| Crystal | System | Theory | Remark | Isotropic ¹⁷⁷Hf hyperfine coupling a [MHz] | Axial ¹⁷⁷Hf hyperfine coupling b (A∥ = a + 2b) [MHz] |
|---|---|---|---|---|---|
| m-HfO2 | silicon on the hafnium site complexed with tin on the hafnium site, charge +1, spin 1/2, about C1 symmetry, nucleus: Hf with 7 O at 2.02 to 2.28 Å, 2.15 Å from the atom with the most spin | HSE | the isotropic part lacks core polarization | -12.1 | 1.09 |